Computed values

| Crystal | Symmetry | System | Theory | Remark | Result |
|---|---|---|---|---|---|
| Ta5N6 | P63/mcm | Ti on Ta's site, the lowest of the inequivalent sites | optB86b-vdW on r2SCAN geometries | not checked against measurements | solution energy of Ti relative to bulk Ti and bulk Ta -1.71 eV |
| SiO2(101) (α-cristobalite, 4.9 single silanols/nm²) | - | band of the bend of OH bonded to Si (mixed with the motion of the slab's own bonds; Si-O stretch of OH bonded to Si; 2 modes per cell) at the reacting site before the step O-HfCl3* + H2O2 → O-HfCl2(OOH)* + HCl (earlier: HfCl4 binds at O-H and loses Cl as HCl), cell area 1.6 nm² | rev-vdW-DF2 | such values missed their lab check in r2SCAN+rVV10; less sure, as it couples to atoms that were held | intensity-weighted band center in the harmonic approximation 848 1/cm |
| lanthanum and tantalum co-doped HfO2, antipolar orthorhombic phase (Pbca), at 6.25% and 6.25% of cation sites, respectively | - | coherent with the (001) plane of the polar phase at +2% biaxial strain, in its own most stable orientation, one SQS supercell (Hf28La2Ta2O64) | PBEsol | not checked against measurements | shortest axis of the pseudocubic unit cell 4.948 Å; median of the three pseudocubic lattice parameters 5.158 Å; length of the longest pseudocubic cell edge 5.356 Å |
| one Re atom on free-standing monolayer 1H-MoTe2 with one Te vacancy in the upper face | - | at the transition state for passing through | r2SCAN+rVV10 | the top is a crossing of two electronic states | z − z_mid, with z_mid the mid-plane of the sheet -3.25 Å; Bader effective charge of Re, positive for electron loss 0.11 e; Hirshfeld magnetic moment of Re 3.25 μ_B; total magnetization 5 μ_B; shortest Re-Te distance 2.62 Å; shortest Re-Mo distance 3.21 Å |
| Cu2O | Pn-3m | Na-Na pair (Na(Cu)–Na(Cu)), charge 0, atom: Na with 4 O at 2.20 to 2.38 Å and 3 Cu at 2.64 to 2.79 Å, part of the defect | HSE06 ΔSCF on r2SCAN geometries | such values missed their lab check, which had only other elements | Na 1s BE shift referenced to the sodium-on-copper defect with charge 0 -0.03 eV |
| bare MgO (100) substrate | - | C atom (bonded to 3 H and N; one of 8 alike) of intact adsorbed Sn(NMe2)4, adsorbed at an areal density of 0.71/nm² | r2SCAN on r2SCAN+rVV10 geometries | - | ground-state partial charge on C from Bader analysis 0.37 e; Bader charge of C with the core hole (hole charge included) -0.78 e; increase in the adsorbate's Bader electron population with the core hole (an overestimate of the charge transfer) 0.13; range of initial-state C 1s core-level shifts among like atoms (max − min) 0.42 eV |
| 4H-SiC | P63mc | Hg on Si's site, 4H polytype, charge -1, spin 1/2, on the hexagonal site of Si, about C1 symmetry, nucleus: Si with 4 C at 1.85 to 1.90 Å, 5.01 Å from the atom with the most spin | HSE06 | rough, as it's sensitive to the k-mesh; the isotropic part lacks core polarization | ²⁹Si A-tensor principal component of least magnitude 12.7 MHz; median-magnitude eigenvalue of A(²⁹Si) 16.7 MHz; largest-magnitude principal component of A(²⁹Si) 17.2 MHz |
| the gas-phase dissociation W(CO)4(py)⁻ → W(CO)3(py)⁻ + CO | - | py: pyridine | ωB97M-V//ωB97X-D3(BJ) | not checked against measurements | 0 K dissociation energy 1.52 eV |
| reaction Ru(cymene)(chd)* + O* → Ru(cyclo[C(C(CH3)2)CHCHC(CH3)CHCH])(chd)* + OH* on Ru(0001) precovered with 5.0 O per nm² | - | 1.59 nm² cell, chd: 1,3-cyclohexadiene, cymene: p-cymene | harmonic transition-state theory on optB88-vdW//rev-vdW-DF2 | the same calculation in rev-vdW-DF2 missed its lab check on clean surfaces' barriers; may be too fast, as any rise to the separated fragments isn't counted | log10 of the forward rate constant in site⁻¹ s⁻¹ at 200 °C and unit coverages -5.1; log10 of the forward rate constant in site⁻¹ s⁻¹ at 300 °C and unit coverages -1.9; log10 of the forward rate constant in site⁻¹ s⁻¹ at 400 °C and unit coverages 0.4 |
| the gas-phase silylation Co(tmeda)Cl2 + SiHCl3 → Co(SiCl3)(tmeda)Cl + HCl | - | tmeda: tetramethylethylenediamine | r2SCAN-D4//ωB97X-D3(BJ) | not checked against measurements | Δ‡H at 298 K (quartet path, vs. separated reactants) 136.1 kJ/mol |
| O vacancy with 2 N in place of 2 O beside it near the interface of amorphous SiO2 on β-Ga2O3(-201) | - | depth 1.0 Å in β-Ga2O3 (from interface 1) | r2SCAN | one site in one model; the defect moves or rebonds away from this site; includes a wider rearrangement of the stack; not checked against measurements | passivation reaction energy (negative if exothermic) exchanging atoms with N2 molecules and O2 molecules (Fermi level at mid-gap of β-Ga2O3) 5.99 eV |
| reaction Al(C2H5)3I(a) + Cu(a) → Al(C2H5)2I(a) + Cu(C2H5)(a) on Al/Cu-terminated (101) θ-CuAl2 | - | - | harmonic transition-state theory on RPBE//rev-vdW-DF2 | a lower path, on which other bonds change too, may exist; only an estimate, as no saddle converged | log10 of the forward rate constant in site⁻¹ s⁻¹ at 200 °C and unit coverages 5.5; log10 of the forward rate constant in site⁻¹ s⁻¹ at 300 °C and unit coverages 6.7; log10 of the forward rate constant in site⁻¹ s⁻¹ at 400 °C and unit coverages 7.6 |